Computed values

When ScKS₂O₈ [#12] (lattice fixed to that of ScAgS₂O₈) is calculated with r2SCAN, the 50th-percentile optical transition energy is 12.64 eV. When FeIrSe₃ [#36] is calculated with PBEsol, the E_form is -0.24 eV atom⁻¹. We ran PBEsol on Ga₅AlSb₃As₃ [#156] and found that its atomic volume is 25.8 Å³ per atom. When Y2CoWO6 [R-3] (no spin) is calculated with r2SCAN, the average DOS within approximately ±0.2 eV of the Fermi level is 0.528 states/eV per atom and the E − E(FM start) is 1343 meV per Co atom. When MoPd₅ [#189] is calculated with HISS (remark: without LO-TO splitting), the highest optical phonon frequency at Γ is 233 cm^-1. We ran HSE06 on Sn₂Ge₅Si [#25] and found that its theoretical VBM–CBM gap is 0.34 eV. We ran r2SCAN on Hf5AlRh4 [P4/mmm] (at 4.5 GPa) and found that its average DOS within approximately ±0.2 eV of the Fermi level is 0.735 states/eV per atom. When baria (BaO) [#186] is calculated with PBEsol+D3(BJ), the theoretical direct gap Eg,dir is 2.500 eV. Measurements on BaO (NaCl type, Fm-3m) find a smallest direct gap of 3.98 eV (single crystal, 2 K, direct gap at X point). We ran PET-MAD-S 1.6 (machine-learned potential) on Hf₄N₃ [#166] and found that its stiffness matrix element C44 is 143.4 GPa, its Voigt-Reuss-Hill Poisson ratio ν_VRH is 0.237, its longitudinal sound velocity vl (polycrystalline) is 5.196 km s⁻¹, its polycrystalline transverse sound velocity is 3.052 km s⁻¹ and its Debye temperature (elastic) is 426.5 K. When alpha-PbO2-type tin(IV) oxide [#60] ((100) biaxial strain, ε = -1.5%) is calculated with r2SCAN (remark: doubtful), the direction-averaged hole mass mh (harmonic mean) is 1.595 m_0. When HgZn₄Te₅ [#160] is calculated with PET-MAD-S 1.6 (machine-learned potential), the atomic volume is 29.8 Å³ per atom. We ran PBEsol on Mn₃FeHg₂Al₂ [#69] and found that its lowest optical phonon frequency at Γ (imaginary shown as negative) is 69.40 cm^-1.